Computed values

CuAgCo in P3m1, biaxial ε∥ = -1.5%, (0001) plane
functional: GGA-PBE
net moment: 0.0 μB/atom

BaMnS3 in P63/mmc
functional: DFT-LDA
net moment: 0.6 μB/atom

NiCu in P-6m2, at 7.5 GPa
functional: GGA-PBE
remark: doubtful
net moment: 0.1 μB/atom

TiGe in R-3m, same cell size and shape as PbGe
functional: DFT-LDA
net moment: 0.4 μB/atom

RuBi2LaO6 in R3
functional: GGA-PBE
net moment: 0.1 μB/atom

Ni2NBr in P-6m2
functional: r²SCAN
net moment: 1.0 μB/atom

LaVO3 in R-3c, on the lattice of LaNiO3
functional: r²SCAN
net moment: 0.4 μB/atom

scheelite-type CrYO4, biaxial ε∥ = -2%, (001) plane
functional: SCAN
net moment: 0.2 μB/atom

RhCo in P3m1
functional: DFT-LDA
net moment: 0.9 μB/atom

FeCoPt in P3m1
functional: GGA-PBE
net moment: 1.6 μB/atom

CdMoCs2F6 in Fm-3m
functional: PW91
net moment: 0.2 μB/atom

VTi2HfO8 in P-4m2, (001) biaxial strain, ε∥ = +3.6%, ε⊥ = 0
functional: GGA-PBEsol
net moment: 0.1 μB/atom

Mg3CuS4 in P-6m2
functional: r²SCAN
net moment: 0.1 μB/atom

layered perovskite VSr2O4
functional: vdW-DF-cx
net moment: 0.1 μB/atom

CoRb4O3 in P-1
functional: PBE+U
net moment: 0.4 μB/atom

VPtBa3O6 in R-3c
functional: PBE+U
net moment: 0.0 μB/atom

Fe5Co3Pt2 in R-3m
functional: r²SCAN
net moment: 2.2 μB/atom

MoTe2 in Pa-3
functional: LDA (VWN)
net moment: 0.6 μB/atom

Mn4BaO8 in R-3m, same cell size and shape as CaMn4O8
functional: GGA-PBEsol
net moment: 0.8 μB/atom

CoSiO3 in R-3
functional: r²SCAN
net moment: 0.0 μB/atom

T′-phase CuPr2O4, biaxial ε∥ = +0.8%, (001) plane
functional: GGA-PBE
net moment: 0.5 μB/atom

GaMnNi2 in I4/mmm
functional: GGA-PBEsol
net moment: 1.0 μB/atom
experiment: GaMnNi2 (Fm-3m): saturation moment per atom 1.05 μB

ZnAuMn2 in P4/mmm, ε = +2.25% along [110], all other strain components zero
functional: WC
remark: not the ground state
net moment: 1.9 μB/atom

Co2FeWP2 in Pmc2_1
functional: vdW-DF
net moment: 0.5 μB/atom